DFT results

a collision-limit estimate on CCSD(T)//PBE0-D3(BJ) gives the gas-phase reaction Ge(NMe2)2(OH)2 → Ge(NMe2)2(OH) + OH (remark: not checked against measurements) a log10 of an upper bound on the high-pressure rate constant in s⁻¹ at 200 °C of -30.0, a log10 of an upper bound on the high-pressure rate constant in s⁻¹ at 300 °C of -21.5 and a log10 of an upper bound on the high-pressure rate constant in s⁻¹ at 400 °C of -15.6.

r2SCAN+rVV10 predicts that the etch step CCl4(g) → CCl3 (near the surface, with no covalent bond to it) + Cl (on 1 Hf), where the CCl3 is held as a cation (CCl4 breaking its C-Cl bond) on clean amorphous HfO2 surface (in-plane supercell area: 1.19 nm2) (remark: one patch of a glass that a learned potential made) has a chlorine-carbon distance in the transition-state geometry, for the bond that breaks of 2.65 Å and a lower-bound estimate of the imaginary harmonic frequency at the transition state of 90 cm^-1.

r2SCAN on r2SCAN+rVV10 geometries predicts that the reaction Zr-O + H2O → Zr-OH + H-O of one molecule with one Zr-O bond in glassy Zr2Al2O7 (one typical bond, r = 2.06 Å, θ(Zr–O–Zr) = 111°/121° to it, nearest neighbors of attacked Zr: 8 O, of leaving O: 3 Zr) (remark: the same calculation in r2SCAN+rVV10 missed its lab check on reaction energies; a learned potential made the glass; other bonds change too; the search is unsure in glasses with a metal; the attacked bond doesn't fully break) has an overall reaction energy from the free gas molecule and guest-free glass to the product (negative if downhill) of 1.80 eV.

optB88-vdW//rev-vdW-DF2 predicts that adsorbed Al(CH3) on the Al/Ni-terminated (110) surface of NiAl (periodic surface cell of 0.94 square nanometres) (remark: not checked against measurements) has an average formation energy per adsorbed species at 7.5 per square nanometre, referred to solid aluminum and the gases CH4 and H2 of -0.40 eV, an average formation energy per adsorbed species at 8.5 per square nanometre, referred to solid aluminum and the gases CH4 and H2 of -0.34 eV and an average formation energy per adsorbed species at 9.6 per square nanometre, referred to solid aluminum and the gases CH4 and H2 of -0.09 eV.

RPBE//rev-vdW-DF2 gives NH2NH* dissociation to NHNH* + H* at the (111) surface of iridium (remark: not checked against measurements) a reaction energy for separately adsorbed reactants and products of 0.18 eV.

PBEsol gives the vacancy-Ta pair (V_{Zr}–Ta_{Zr}) in cubic zirconium nitride (minimum-energy geometry along the jump path) (remark: a rival form or path lies close; not checked against measurements) a trace of the relaxation volume tensor of -6.0 Å³.

r2SCAN gives Pd at the fcc Cu Σ5 (310)[001] symmetric tilt GB (solute replacing Cu at 3.3 Å from the GB plane, coverage of 1 atom per 0.81 nm²) (remark: this method missed its lab check) a solute binding energy relative to a substitutional site in bulk Cu, negative if bound of 0.00 eV.

r2SCAN+rVV10//rev-vdW-DF2 predicts that the splitting of adsorbed CO into carbon and oxygen adatoms on the (110) surface of molybdenum precovered with 7.1 CO per square nanometer (periodic surface cell of 1.12 square nanometres) (remark: the same calculation in rev-vdW-DF2 missed its lab check on clean surfaces' barriers; the layer rearranges into a higher form than its reference, and a lower one may exist; the barrier may be too high, as the path starts above the reactants' lowest state) has an E_a of the reverse step, with the products adsorbed apart as the reference of 3.21 eV.

ωB97M(2)//PBE0-D3(BJ) gives the gas-phase reaction SiMe3(OMe) + NH3 → SiMe2(NH2)(OMe) + CH4 (remark: not checked against measurements; the barrier from the reactants' complex may be much higher) a ΔH‡ (298 K), one step, relative to separated reactants of 202.4 kJ mol⁻¹.

r2SCAN+rVV10 gives wurtzite-structure AlN with 16.7% of its cation sites occupied by Lu ((0001)-oriented film at +2% biaxial strain, single Al40Lu8N48 special quasirandom structure) (remark: not checked against measurements) a stiffened longitudinal acoustic velocity along c of 7.98 km s⁻¹.

HSE06 on r2SCAN geometries gives an O atom (bonded to 1 In, 1 Ga and 2 Zn; 2.89 Å from the defect) at interstitial H (charge -1; as a hydroxyl; nearest metals Ga at 2.4 Å, Ga at 2.5 Å, Ga at 2.7 Å, In at 2.8 Å and Ga at 2.9 Å) in non-crystalline InGaZnO4 (remark: such values missed their lab check; a learned potential made the glass; it may ionize in a larger cell; metals trap two of the electrons, and in HSE06 such forms are almost never as stable as charge +1) a C_Q (e²qQ/h) of ¹⁷O of -2.95 MHz.

r2SCAN + Landauer transport gives the Σ25 (430)[001] symmetric tilt grain boundary in bcc W (remark: this method missed its lab check) a RA of 1.02 fΩ m², a R̄ of 45.5 % and a Landauer conductance divided by cross-sectional area of 0.4470 ×10¹⁵ S/m².

harmonic transition-state theory on RPBE//rev-vdW-DF2 predicts that the reaction MoO2NBr* → MoO2N* + Br* on Mo/N-terminated β-Mo2N(001) has a lg(k_fwd/s⁻¹) at 200 °C of 12.2, a lg(k_fwd/s⁻¹) at 300 °C of 12.3, a lg(k_fwd/s⁻¹) at 400 °C of 12.3 and a log10 k_b (s⁻¹ per site, unit coverages) at 300 °C of 9.6.

transition-state theory on ωB97M-V//PBE0-D3(BJ) predicts that the gas-phase reaction AsH2(OiPr) → AsH3 + Me2CO (remark: not checked against measurements) has a log10 of the high-pressure-limit rate constant in s⁻¹ at 200 °C of -16.8, a log10 of the high-pressure-limit rate constant in s⁻¹ at 300 °C of -11.6 and a log10 of the high-pressure-limit rate constant in s⁻¹ at 400 °C of -7.9.

harmonic transition-state theory on RPBE//rev-vdW-DF2 gives the reaction CH* → C* + H* on Ni/Si-terminated NiSi(111) precovered with 7.8 Si per nm² (periodic surface cell of 1.16 square nanometres) (remark: the surface itself rearranges) a lg(k_fwd/s⁻¹) at 200 °C of -7.8, a lg(k_fwd/s⁻¹) at 300 °C of -4.1, a lg(k_fwd/s⁻¹) at 400 °C of -1.5 and a log10 k_b (s⁻¹ per site, unit coverages) at 300 °C of 0.5.

B3LYP-D4/C-PCM with no outer waters gives aqueous [Ni(NH2O)(H2O)5]⁺ (octahedral, triplet, ligand bound by 1 amine N; ligand, in any protonation state: hydroxylamine) an O–H bond length for the most positively charged H of 0.971 Å, a ZPE of 407.4 kJ mol⁻¹ and a nickel coordination number (CN) of 6.

transition-state theory on optB88-vdW//r2SCAN+rVV10 predicts that butanal adsorbed on TiN(111), with a full layer of O in the places of the next N, and H on one O in three (0.93 nm² cell, gas at 10 Pa) (remark: not checked against measurements) has a log10 θ_mol,eq (fractional, non-reactive) at 250 °C of -5.8.

r2SCAN + dilute-defect thermodynamics predicts that the Os self-interstitial (Os_{i}) in OsAl (space group Pm-3m, cubic) (remark: not checked against measurements; a host atom left its site as it relaxed; may not be converged with the cell's size) has an effective E_f of the defect in stoichiometric material at low T of 6.69 eV.

optB88-vdW//r2SCAN+rVV10 predicts that the reaction [C4H9S]* + CoCp(CO)2 → C5H5* + [C4H9S]Co(CO)2 (CoCp(CO)2 = dicarbonyl(cyclopentadienyl)cobalt) at a full inhibitor layer of butanethiol (bound by BuSH → C4H9S* + ½ H2; 5.7 per nm²) on pristine Ru(0001) (1.57 nm² periodic slab model) (remark: not checked against measurements; other bonds change too) has a ΔE, separated reactants → separated products of 2.42 eV.

r2SCAN+rVV10 predicts that a short-circuited Pt(001)/BaTiO3(001)/Pt(001) capacitor with a tetragonal P4mm film (17 cation-containing layers, BaO facing the electrodes, film at -1% equibiaxial strain, face-centred cubic Pt strained into registry with it, atomically abrupt, monodomain) (remark: not checked against measurements) has an out-of-plane internal field E_int in the film (positive if parallel to the polarization) of 1.4 MV/cm.

detailed balance with unit sticking on optB88-vdW//rev-vdW-DF2 gives HCN* on Si-terminated IrSi(011) (setting with b < a < c) (remark: the same calculation in rev-vdW-DF2 missed its lab check on binding energies) a lg(k_des/s⁻¹) at T = 200 °C of 5.3, a lg(k_des/s⁻¹) at T = 300 °C of 7.3 and a lg(k_des/s⁻¹) at T = 400 °C of 8.7.

DD-r2SCAN gives the vacancy-B pair (V_{Si}–B_{Ge}) in zinc-blende SiGe (space group F-43m, cubic) (atomically ordered alloy, net magnetization 2 μB/cell (q = -1), 1 μB/cell (q = -2)) (remark: the spin is unsure; the pair isn't bound at some charges; such values missed their lab check) a vertical optical emission energy, conduction band to defect, charge -1 before capture of 0.14 eV, a Franck-Condon photoionization energy for electron release from charge -2 of 0.39 eV, a vertical emission energy for radiative capture of a hole by the defect in charge state -2 of 0.70 eV and a Franck-Condon photoionization energy for hole release from charge -1 of 0.96 eV.

HSE06 on r2SCAN geometries gives an O atom (bonded to 2 In and 1 Ga; 3.23 Å from the defect) at interstitial H (charge -1; as H on metal; nearest metals In at 1.9 Å, In at 2.2 Å, In at 2.5 Å, In at 2.6 Å and Zn at 3.2 Å) in amorphous In-Ga-Zn-O (In:Ga:Zn = 4:1:1) (remark: such values missed their lab check; a learned potential made the glass; usually not the lowest form at this charge; includes a lasting rearrangement of the glass) a C_Q (e²qQ/h) of ¹⁷O of 5.26 MHz.

r2SCAN predicts that Cl-for-Ru substitution at the Σ7 (321)[-111] STGB of CsCl-type RuAl (on the Ru site under the strongest compression, 1 solute/1.00 nm²) (remark: not checked against measurements) has a solute segregation energy, referenced to a substitutional site in bulk RuAl (negative values favour segregation) of -1.03 eV.